Calculated properties

Q: What does scalar-relativistic LDA give for a free pair of neutral carbon and molybdenum atoms (lowest electronic state found, relative to the separate atoms) (remark: not checked against measurements)?
A: The interaction energy (1.5 Å apart) is -5.976 eV.